Within r²SCAN, migration of Ge atoms through the bulk copper lattice (remark: this method missed its lab check) is found to have a migration barrier of the pair of substitutional Ge and a vacancy on Cu sites of 0.80 eV.